| crystal | symmetry | case | functional | average distance from each atom to its closest neighbor [Å] | out-of-plane distance between the outermost atoms [Å] | a [Å] |
|---|---|---|---|---|---|---|
| ZrSSe | R3m | sheet, 1 layer | PBE+D3(BJ) | 2.620 | 3.265 | 3.603 |